| Compound | Space group | Functional | Result |
|---|---|---|---|
| Rb5CuP2 | R-3m | r2SCAN+rVV10 | mean Bader basin volume (Rb) 28.7 Å³; mean Bader basin volume (Cu) 22.5 Å³; mean Bader basin volume (P) 44.1 Å³ |
| struvite-type TlMgAsO₄·6H₂O | - | r2SCAN+rVV10 | mean Bader basin volume (Tl) 33.5 Å³; mean Bader basin volume (Mg) 4.7 Å³; mean Bader basin volume (H) 1.5 Å³; mean Bader basin volume (As) 7.9 Å³; mean Bader basin volume (O) 17.4 Å³ |
| Rb₂NiMnSe₄ | Fddd, #70 | r2SCAN+rVV10 | mean Bader basin volume (Rb) 28.1 Å³; mean Bader basin volume (Ni) 13.3 Å³; mean Bader basin volume (Mn) 12.5 Å³; mean Bader basin volume (Se) 36.2 Å³ |
| LiAgNpCl₆ | P-31c, #163 | r2SCAN+U | mean Bader basin volume (Li) 3.7 Å³; mean Bader basin volume (Ag) 19.9 Å³; mean Bader basin volume (Np) 18.4 Å³; mean Bader basin volume (Cl) 30.6 Å³ |
| K₂LiInMo₃O₁₂ | P2₁, #4 | r2SCAN | mean Bader basin volume (K) 20.0 Å³; mean Bader basin volume (Li) 3.3 Å³; mean Bader basin volume (In) 11.4 Å³; mean Bader basin volume (Mo) 11.0 Å³; mean Bader basin volume (O) 17.8 Å³ |
| Ti₈CN₄ | R-3m, #166 | r2SCAN | mean Bader basin volume (Ti) 11.5 Å³; mean Bader basin volume (C) 14.1 Å³; mean Bader basin volume (N) 11.4 Å³ |
| Zr₃Ni₄Sb₄ | I-42m, #121 | r2SCAN | mean Bader basin volume (Zr) 14.5 Å³; mean Bader basin volume (Ni) 16.3 Å³; mean Bader basin volume (Sb) 28.1 Å³ |
| Rb₂Ni₂PtSe₄ | Fmmm, #69 | r2SCAN+rVV10 | mean Bader basin volume (Rb) 27.1 Å³; mean Bader basin volume (Ni) 14.5 Å³; mean Bader basin volume (Pt) 23.2 Å³; mean Bader basin volume (Se) 28.8 Å³ |
| Na₃CuSnSe₄ | P2₁/c, #14 | r2SCAN+rVV10 | mean Bader basin volume (Na) 10.0 Å³; mean Bader basin volume (Cu) 15.9 Å³; mean Bader basin volume (Sn) 20.7 Å³; mean Bader basin volume (Se) 38.9 Å³ |
| LaMg2Rh2 | P4/mbm | r2SCAN | mean Bader basin volume (La) 22.0 Å³; mean Bader basin volume (Mg) 6.1 Å³; mean Bader basin volume (Rh) 29.7 Å³ |
| Ce₃Ir₂Cu₂Si₄ | Immm, #71 | r2SCAN | mean Bader basin volume (Ce) 20.2 Å³; mean Bader basin volume (Ir) 21.0 Å³; mean Bader basin volume (Cu) 17.5 Å³; mean Bader basin volume (Si) 16.7 Å³ |
| CaPd₉Bi₂ | P4/mmm, #123 | r2SCAN | mean Bader basin volume (Ca) 11.4 Å³; mean Bader basin volume (Pd) 17.5 Å³; mean Bader basin volume (Bi) 18.5 Å³ |
| Hf₃ZnN | Cmcm, #63 | r2SCAN | mean Bader basin volume (Hf) 15.9 Å³; mean Bader basin volume (Zn) 21.8 Å³; mean Bader basin volume (N) 11.9 Å³ |
| Sc2MnNiGa4 | Amm2 | r2SCAN | mean Bader basin volume (Sc) 11.6 Å³; mean Bader basin volume (Mn) 15.3 Å³; mean Bader basin volume (Ni) 16.1 Å³; mean Bader basin volume (Ga) 18.5 Å³ |
| In5GaBr6 | C2/m | r2SCAN+rVV10 | mean Bader basin volume (In) 29.3 Å³; mean Bader basin volume (Ga) 23.4 Å³; mean Bader basin volume (Br) 35.8 Å³ |
| Ca₂Pd₃Bi₅ | Cmc2₁, #36 | r2SCAN+rVV10 | mean Bader basin volume (Ca) 14.9 Å³; mean Bader basin volume (Pd) 23.1 Å³; mean Bader basin volume (Bi) 29.8 Å³ |
| C₈H₁₀N₁₄O₄ | P-1, #2 | r2SCAN+rVV10 | mean Bader basin volume (C) 7.9 Å³; mean Bader basin volume (H) 3.7 Å³; mean Bader basin volume (O) 16.3 Å³; mean Bader basin volume (N) 12.4 Å³ |
| In₅Ga₂Sn₄ | C2/m, #12 | r2SCAN | mean Bader basin volume (In) 26.4 Å³; mean Bader basin volume (Ga) 20.5 Å³; mean Bader basin volume (Sn) 27.5 Å³ |
| Zr₂SbAs | P6₃/mmc, #194 | r2SCAN | mean Bader basin volume (Zr) 15.3 Å³; mean Bader basin volume (Sb) 32.6 Å³; mean Bader basin volume (As) 26.4 Å³ |
| DyCuS₂ | Pnma, #62 | r2SCAN | mean Bader basin volume (Dy) 15.5 Å³; mean Bader basin volume (Cu) 13.3 Å³; mean Bader basin volume (S) 26.8 Å³ |
| DyAl2Si2 | P-3m1 | r2SCAN | mean Bader basin volume (Dy) 17.5 Å³; mean Bader basin volume (Al) 8.2 Å³; mean Bader basin volume (Si) 32.8 Å³ |
| Ni₆InBi | P4/mmm, #123 | r2SCAN | mean Bader basin volume (Ni) 12.1 Å³; mean Bader basin volume (In) 14.2 Å³; mean Bader basin volume (Bi) 17.7 Å³ |
| BaAu₄Ga₂Al | R-3m, #166 | r2SCAN | mean Bader basin volume (Ba) 27.5 Å³; mean Bader basin volume (Au) 25.3 Å³; mean Bader basin volume (Ga) 17.2 Å³; mean Bader basin volume (Al) 6.2 Å³ |
| Sc₄WRu₅ | P4/mmm, #123 | r2SCAN | mean Bader basin volume (Sc) 9.9 Å³; mean Bader basin volume (W) 14.6 Å³; mean Bader basin volume (Ru) 21.1 Å³ |